DFT results

| crystal | symmetry | theory | paramagnetic Curie–Weiss temperature [K] |
|---|---|---|---|
| trigonal CsFeMo2O8 | P-3m1, trigonal | r²SCAN+U | -2.6 |
| Mg3CoO4 | Cmmm | r²SCAN+U | 37 |
| tetragonal SrMn2AsP | I4mm, tetragonal | r2SCAN meta-GGA | -3030 |
| hexagonal BaGdSi4N7 | P63mc, hexagonal | r2SCAN meta-GGA | -1.1 |